Q: What does r2SCAN+rVV10 give for orthorhombic AtCl3 in Cmc21, orthorhombic?
A: The energy of formation is -0.47 eV per atom.